Computed values

compound & symmetry & case & lab value & method & remark & theoretical energy gap [eV] \\
\hline
LaAgS & P4/nmm & - & - & HSEsol & - & 0.00 \\
BaLaZnNbO6 & P1 & - & - & DFT-r2SCAN & - & 3.64 \\
GeSe2 (germanium diselenide) & I-42d & -1.5% biaxial strain in the (110) plane, other dimensions held & unstrained GeSe2 (amorphous): optical gap 2.2 eV (optical absorption) & DFT-HSE06 & - & 2.57 \\
ZrPtSi & Pnma & +2% uniaxial strain along [001] & - & DFT-HSE06 & - & 0.00 \\
K2InBiI6 & R3 & - & - & revM06 & - & 3.31 \\
Sn3HgZn3S7 & R3m & - & - & DFT-HSE06 & - & 0.71 \\
Mg6MnAs2 & P-62m & P-62m order with 50% unlike pairs & - & DFT-HSE06 & - & 0.00 \\
InCuTiCl6 & P312 & -1.5% biaxial strain in the (0001) plane & - & DFT-r2SCAN & - & 0.32 \\
MgLa2TaO6 & R-3 & -1% biaxial strain in the (11-20) plane & - & DFT-r2SCAN & - & 0.00 \\
Fe2Si (diiron silicide) & P-3m1 & +0.8% uniaxial strain along [0001] & - & HSE12 & - & 0.00 \\
KPrCdSe3 & Cmcm & - & - & DFT-HSE06 & doubtful & 2.91 \\
Pb3CdS4 & P4/mmm & P4/mmm order & - & DFT-PBEsol & - & 0.00 \\
Ge2Bi2Se5 & - & nanosheet & - & sX-LDA & - & 0.92 \\
SnZrGe2O8 & P-42m & - & - & DFT-HSE06 & - & 2.90 \\
C6H6AlIO2 & P-1 & - & - & RS-DDH & - & 5.40 \\
B2 RuGa & - & -1.5% biaxial strain in the (001) plane & - & DFT-PBEsol & - & 0.00 \\